compound, theory, energy from the start [eV]
"Si: the Si(001) surface with 4 Ge added, structure f9ba50", PBEsol, -2.64